Q: What does GGA-PBEsol give for HfTa₂Mn₃ (I4/mmm, no. 139) (I4/mmm ordered phase, 56% dissimilar pairs)?
A: The formation energy is -0.23 eV per atom.

Q: What does GGA-PBEsol give for FeIr₈ (I4/mmm, no. 139) ((001)-plane biaxial strain: +3%, cell clamped out of plane)?
A: The magnetic moment is 0.19 μB per atom.

Q: What does HSE give for K4BeAsP (R3m)?
A: The density is 1.922 g/cm³, the mean distance to the nearest neighbour is 2.771 Å, the lattice constant a is 5.638 Å, the lattice constant c is 25.54 Å and the mean distance from the K site to its first shell of neighbours is 3.814 Å.

Task: estimate the r²SCAN result for Ag₃LaGa₂O₆ (C2/m, no. 12) (under uniaxial strain of +1% in the [100] direction) (remark: doubtful).
Answer: hole mass (harmonic mean over directions) 1.417 m_e

Q: What does r²SCAN give for HfCrPd6 (P4/mmm)?
A: The density of states within about 0.2 eV of the Fermi level is 0.807 states/eV per atom, the spin polarisation near the Fermi level is 42.03 % and the largest spin moment on one atom is 3.605 μB.

Q: What does PBEsol+DMFT give for RhPt₃ (Pm3̄m, no. 221) (biaxially strained by +1.2% in the (001) plane)?
A: The largest lasting moment of a d shell in the paramagnet is 0.264 μB, the largest instantaneous moment of a d shell is 1.303 μB and the mass enhancement of the quasiparticles is 1.111.

Task: estimate the LDA result for MnN₂Se₂ (P3̄m1, no. 164).
Answer: magnetic moment 0.56 μB per atom

Q: What does CHGNet 0.3.0 (machine-learned potential) give for ReAl (Pm-3m)?
A: The volume is 14.3 Å³ per atom.